Simulation summary

At the r²SCAN level, interstitial iron (Fe<sub>i</sub>) in GaN (net spin 4 μB at charge +2 and 3 μB at charge +1) (remark: such values missed their lab check) shows an emission width at 0 K (hole capture at charge +1) of 0.31 eV.

At the r²SCAN ΔSCF on r²SCAN+rVV10 geometries level, a C atom (in C5H16NSi, which has no bond to the surface; bonded to 3 H and N; one of 2 alike) of reacted SiMe3(NMe2) (turned into C5H16NSi (with H from the slab, with no bond to the surface)) on zinc-blende ZnS(110) with one H<sub>2</sub>S per top-layer Zn, one third dissociated to SH + H (coverage 0.82 per nm²) (remark: its lab check passed, but had no case like this; the surface is metastable, as it has a lower form; other products may be lower) shows a core-level C 1s binding energy (from the vacuum level of the adsorbate-free surface, calibrated to one measured line) of 291.72 eV.

At the harmonic transition-state theory on optB88-vdW//rev-vdW-DF2 level, the reaction NH3* → NH2* + H* on Ru(10-15) precovered with 1.8 acac per nm² (1.69 nm² cell, acac: acetylacetonate) (remark: the same calculation in rev-vdW-DF2 missed its lab check on clean surfaces' barriers; any barrier to entering the layer is left out) shows a log10 of the reaction probability per collision from the gas (300 °C, if the layer doesn't block it) of 0.0.

At the r²SCAN level, the (110) surface of SrTiO3 (space group Pm-3m) (cubic perovskite structure, 16.6 Å slab, with a stepped cut in a cell of 5.52 × 7.81 Å, for the O atom 2.23 Å below the outermost atom) (remark: in r2SCAN the structure is unstable, or nearly so, even before it's strained; may depend on the slab's thickness) shows a Bader charge of -1.34 e and a shortest O-Ti distance of 1.908 Å.

At the G0W0@ωB97X-D3(BJ)//ωB97X-D3(BJ) level, gaseous InMe3(OMe2) (name: (dimethyl ether)trimethylindium) shows a binding energy of occupied level 1 (counted from the highest, with levels of like energy grouped) of 8.7 eV.

According to r²SCAN, an O atom (bonded to 2 In and 1 Ga; 3.26 Å from the defect) at an O vacancy with one H 5.5 Å away (charge +1; as H on metal; the missing O was bonded to 1 In and 2 Ga; the metals nearest to the vacant site are Ga at 1.8 Å, Ga at 2.1 Å, In at 2.3 Å, Ga at 2.8 Å and Ga at 3.3 Å) in amorphous In-Ga-Zn oxide (In:Ga:Zn = 2:3:1) (remark: such values missed their lab check; a learned potential made the glass) has a quadrupole coupling C_Q of ¹⁷O of 5.57 MHz and a field-gradient asymmetry η of 0.12.

According to DD-PBE0 on HSE06 geometries, S on O's site next to a vacancy of Ga in beta-Ga2O3 (space group C2/m) (charge 0, spin 1/2, on the Ga site with 4 O at a mean 1.84 Å and the O site with 3 Ga at a mean 1.87 Å, about C1 symmetry, nucleus: Ga with 6 O at 1.95 to 2.13 Å, 3.43 Å from the atom with the most spin) (remark: a lower, rearranged state exists; the isotropic part lacks core polarization) has an isotropic ⁶⁹Ga hyperfine coupling a of -27.4 MHz and an axial ⁶⁹Ga hyperfine coupling b (A∥ = a + 2b) of 0.20 MHz.

According to HSE06, a vacancy–silicon defect pair (Vac<sub>P</sub>–Si<sub>Ga</sub>) in GaP (charge +1, spin 1/2, about Cs symmetry, nucleus: Ga with 4 P at 2.35 to 2.39 Å, 3.91 Å from the atom with the most spin, mean of 2 alike) (remark: this charge is never the stable one) has a net spin on the atom (in its Voronoi cell) of 0.023 electrons, a net s spin on the atom (in its PAW sphere) of 0.005 electrons, a net p spin on the atom (in its PAW sphere) of 0.016 electrons and a net d spin on the atom (in its PAW sphere) of 0.003 electrons.

At the ωB97M-V/C-PCM//B3LYP-D4 level, the wet-etch step in which H<sub>3</sub>PO<sub>4</sub> in water breaks the Ta-O bond of the Ta<sub>2</sub>O<sub>5</sub> cluster model TaO(OH)<sub>2</sub>-OTaO(OH)<sub>2</sub> (6 further explicit waters, etchant at 1 mol/L, a path on which the metal first binds the new group) (remark: this method missed its lab check; the change with temperature is unreliable; the metal has fewer neighbors than in many solids, so may react far more easily than its film; the metal may hold too few waters; ωB97M-V's barriers on metals are below measured ones; forms with a further bridge, which can be much lower, were left out) shows a log10 of the Eyring rate per bond in s⁻¹ (80 °C, 1 mol/L of etchant) of 1.0 and a log10 of the Eyring rate per bond in s⁻¹ (160 °C, 1 mol/L of etchant) of 3.2.

At the HSE06 level, interstitial H near the interface of SiO2 on the polar faces of 4H-SiC (model 3) (0.1 Å into the amorphous SiO2 from interface 2, the C face, (000-1), of 4H-SiC against SiO2, bonded to 1 C at charge +1, bonded to 1 Si at charge -1) (remark: one site in one model; shallow levels aren't counted; its depth differs with its charge) shows a stable charge with the Fermi level at the VBM of 4H-SiC of 1 e and a stable charge with the Fermi level at the CBM of 4H-SiC of -1 e.

At the RPBE + harmonic transition-state theory on rescaled rev-vdW-DF2 geometries and vibrations level, boron outdiffusion at the tungsten (100) surface (1.2 B atoms/nm², from its most stable site 2.15 to 4.3 Å deep to that up to 2.15 Å deep) (remark: not checked against measurements; a lower route may have been missed) shows a log10 of the rate constant in s⁻¹ (200 °C) of -5.8, a log10 of the rate constant in s⁻¹ (300 °C) of -2.5 and a log10 of the rate constant in s⁻¹ (400 °C) of -0.1.

According to ωB97M-V/SMD//B3LYP-D4 with no outer waters, [Pd(C<sub>3</sub>H<sub>2</sub>O<sub>4</sub>)<sub>2</sub>]2− in water (square planar, singlet, ligand bound by 4 carboxyl O; ligand, in any protonation state: malonate) has a Wiberg bond order from Pd to the ligand's carboxyl O of 0.35.

At the optB86b-vdW on r²SCAN geometries level, an yttrium atom occupying a titanium lattice site (Y<sub>Ti</sub>) in Ti<sub>5</sub>Si<sub>3</sub> (space group P6<sub>3</sub>/mcm) (the lowest of the inequivalent sites, rich limits set by the pure elements or spontaneous vacancies, ignoring other compounds) (remark: not checked against measurements) shows a solution energy (Ti-rich, Y from bulk Y) of 0.74 eV and a solution energy (Si-rich, Y from bulk Y) of -0.50 eV.

According to HSE06, a copper–calcium defect pair (Cu<sub>i</sub>–Ca<sub>Al</sub>) in alpha-Al<sub>2</sub>O<sub>3</sub> (in its lowest form at each charge) (remark: not checked against measurements) has a lowest principal value of the elastic dipole (positive if it expands the crystal) (charge 0) of 32.2 eV, a middle principal value of the elastic dipole (positive if it expands the crystal) (charge 0) of 37.6 eV and a highest principal value of the elastic dipole (positive if it expands the crystal) (charge 0) of 37.6 eV.

According to r²SCAN, the V_Si–Cl complex in TiSi<sub>2</sub> (space group Cmcm) (the lowest of the inequivalent Si sites, Cl next to 4 Ti and 8 Si) (remark: rough, from a coarse k-mesh) has a relaxation volume of 8.9 Å³.

At the r²SCAN + T-matrix and Boltzmann transport level, Ga on C's site in 4H-SiC (space group P63mc) (4H polytype, hexagonal (h) C site, neutral, 1 unpaired electron, averaged over directions) (remark: this method missed its lab check; leaves out scattering by the defect's spin or reorientation; rough, as its electronic state depends on the k-points) shows a threshold defect concentration (lowering the lattice thermal conductivity at 300 K by 10%) of 1.1e+18 cm⁻³ and a threshold defect concentration (lowering the lattice thermal conductivity at 300 K by 50%) of 2.6e+19 cm⁻³.

According to harmonic transition-state theory on optB88-vdW//rev-vdW-DF2, cleavage of SiH<sub>4</sub>* into SiH<sub>3</sub>* + H* on a TaSi<sub>2</sub>(10-12) slab terminated by Si and pre-covered by 7.9 CH<sub>3</sub>O per nm² (1.53 nm² cell) (remark: the same calculation in rev-vdW-DF2 missed its lab check on clean surfaces' barriers; the layer has a lower arrangement that the search missed; the surface itself rearranges; counts from the reactant's rearranged layer; the top may be too high, as its layer is in a higher form than the reactant's; the search may have missed a lower arrangement of the layer; may include a further rebuilding of the surface; any barrier to entering the layer is left out) has a log10 of the reaction probability per collision from the gas (300 °C, if the layer doesn't block it) of -5.6.

At the r²SCAN+rVV10 level, the etch step (*O)3SiF + H2O(g) → (*O)2SiF(OH) + *OH (H2O breaking the Si-O back bond; biaxially strained by -4%) on α-cristobalite SiO<sub>2</sub>(101) surface with 4.9 single silanols/nm² (1.50 nm² cell) shows a highest occupied level of the slab (before the step, relative to vacuum) of -8.29 eV, a lowest unoccupied level of the slab (before the step, relative to vacuum) of -1.46 eV and a change in the cell's outward dipole (at the transition state, from the surface before the step) of 0.05 e Å.

According to HSE06, a silicon–germanium defect pair (Si<sub>i</sub>–Ge<sub>Si</sub>) in Si (net spin 1 μB at charge +1 and 0 μB at charge 0, in a metastable form at charge 0) (remark: one charge is never the lowest (negative U); it has rearranged away from the named sites; one vibration describes it poorly; such values missed their lab check) has a Huang Rhys factor (charge +1, from the geometry of charge 0) of 18, an effective phonon energy (charge +1, along the +1/0 configuration coordinate) of 19 meV, a Huang Rhys factor (charge 0, from the geometry of charge +1) of 17, an effective phonon energy (charge 0, along the +1/0 configuration coordinate) of 12 meV and an emission width at 0 K (electron capture at charge +1) of 0.09 eV.

At the PW6B95-D3(BJ)//ωB97X-D3(BJ) level, the gas-phase ligand-exchange reaction BBr<sub>3</sub> + GeH<sub>4</sub> → BHBr<sub>2</sub> + GeH<sub>3</sub>Br (remark: not checked against measurements) shows a reaction enthalpy at 298 K of -12.3 kJ/mol.

At the HSE06 on r²SCAN geometries level, an O atom (bonded to 2 In and 1 Ga at 1.89 to 2.19 Å) in amorphous indium-gallium oxide (1:2 In:Ga) (defect-free, quenched sample 5) (remark: such values missed their lab check; a learned potential made the glass) shows a quadrupole coupling C_Q of ¹⁷O of 4.02 MHz.

According to HSE06 on r²SCAN geometries, diamond-structure Ge (Fd-3m) in which Cd replaces 1.56% of the atoms (N_Cd = 6.8×10²⁰ cm⁻³) (periodic array of neutral dopants, at the undoped r2SCAN lattice, no spin-orbit coupling, conduction band edge taken at L) (remark: not checked against measurements) has a dopant scattering potential for holes (rms matrix element times cell volume, between states 0.55 Å⁻¹ apart and 0.38 eV from the band edge) of 200 eV Å³.

At the r²SCAN level, substitutional Zn on the Ga site at the As core of the Lomer edge dislocation in GaAs (space group F-43m) (Burgers vector 1/2⟨110⟩, line along ⟨110⟩, glide plane (001), core structure: 5/7 ring, one defect per 16.0 Å of line) (remark: this method missed its lab check in Si; includes the potential of a charged line, which depends on the cell; the crystal between the cell's cores is strongly sheared) shows a binding energy to the dislocation (positive if they attract, Fermi level 0.24 eV above the valence band) of 0.71 eV and a binding energy to the dislocation (positive if they attract, Fermi level 0.37 eV above the valence band) of 0.71 eV.

According to r²SCAN, a silicon–silicon defect pair (Si<sub>Ge</sub>–Si<sub>Ge</sub>) in hexagonal GeO<sub>2</sub> (charge 0, C1 symmetry, local vibrational mode: the 16th highest of 16, in a phonon gap) has a share of the mode's kinetic energy (on the other of the defect's two Si) of 0.07, a share of the mode's kinetic energy (on one of the defect's two Si) of 0.04, a share of the mode's kinetic energy (on an O 1.62 Å from the defect's Si, the 3rd highest in share of 3 such) of 0.04 and a share of the mode's kinetic energy (on a nearby Ge) of 0.03.

According to r²SCAN+rVV10, the band of the rock of CH3 bonded to C (mixed with the torsion of CH3 bonded to C; skeletal bend at CH bonded to two C and N; the 8th highest in wavenumber of 8 such; one mode per cell) at the reacting site after the step SiH3(NiPr2) → SiH3* + NiPr2* on bare Mo(110) (1.1 nm² cell) (remark: the product may have lower forms) has a share of the named motion in the band of 39 %.

At the ωB97M-V//r²SCAN+rVV10 level, the reaction Hf* + 4 F* + 2 NH3(g) → Hf vacancy + HfF4(NH3)2(g) at a top Hf atom (originally bonded to 6 F; already out on the surface, 6.3 Å from its lattice site) on fluorinated monoclinic HfO2(-111), with 18.3 F per nm² (in a rebuilt form of the surface, 1.31 nm² cell) (remark: not checked against measurements; the surface has many rebuilt forms, and lower ones may exist; the surface is metastable, as it has a lower form) shows an overall reaction energy per atom removed of 0.56 eV.

According to DD-PBE0, V_OH defect (one H inside an O vacancy) in a-In-Sn-Zn-O with In:Sn:Zn = 1:1:1 (remark: a learned potential made the glass; not checked against measurements; in r2SCAN it would probably ionise first at some sites) has a standard deviation over sites of the lowest single-hop barrier (charge +1, from H on metal to a hydroxyl) of 0.35 eV and a standard deviation over sites of the lowest single-hop barrier (charge +1, H moves among the metals) of 0.49 eV.

At the HSE06 level, oxygen-vacancy–hydrogen complex near the amorphous HfO<sub>2</sub>/amorphous SiO<sub>2</sub> interface (model no. 2) (0.3 Å into the amorphous HfO2 from interface 1) (remark: one site in one model; shallow levels aren't counted; the passivant doesn't stay bonded at the defect) shows a stable charge with the Fermi level at the VBM of amorphous HfO2 of 3 e and a stable charge with the Fermi level at the CBM of amorphous HfO2 of -1 e.

According to RPBE on rescaled r²SCAN geometries, a free-standing 2.04 nm diameter [100] nanowire of Ta (space group Im-3m) (60 atoms per repeat, 300 K, current along the wire) (remark: not checked against measurements) has a ballistic conductance of 54.4 G₀, a ballistic conductance per cross-sectional area of 1.26 ×10¹⁵ S/m², a ratio to the bulk's ballistic conductance per area of 0.724 and a ratio to the bulk's conductivity (at the same constant relaxation time) of 0.548.

At the transition-state theory on PBEsol level, a stepped V(110) surface with a single Zr adatom at a close-packed step (remark: the same calculation in r2SCAN+rVV10 missed its lab check on barriers) shows a rate per path of descending the step by a hop (25 °C) of 6.3e-09 s⁻¹, a rate per path of descending the step by a hop (100 °C) of 8.4e-05 s⁻¹, a rate per path of descending the step by a hop (250 °C) of 4.2 s⁻¹ and a rate per path of descending the step by a hop (400 °C) of 1700 s⁻¹.

At the HISS level, a Si dangling bond (backed by three Si) near the interface of HfSiO4 on Si(001) (0.6 Å into the Si from interface 1, the upper (001) face of Si against HfSiO4, total charge 0, reaction: Si• + H2S → Si-SH + H) (remark: one path at one site in one model; a route with other bond changes is lower; the released atom ends up bonded, not free; an end point may not be fully relaxed; more than one step, with one saddle converged; not checked against measurements) shows a reverse barrier of 0.39 eV.

At the optB88-vdW on rev-vdW-DF2 geometries level, an ordered monolayer of the phosphonic acid C11H23O3P (R-PO(OH)2 → RPO3H* + H*, R = undec-10-enyl, H* on a surface anion) on bare monoclinic ZrO2(-111) (remark: not checked against measurements; a small difference, which magnifies errors; at one density or more, a proton has passed between the heads, so the equation gives their average form; at one density or more, protons moved, so the layer isn't quite the equation's product) shows a reaction energy per added molecule (on going from 2.25 to 4.51 per nm², negative if favourable) of -2.7 eV.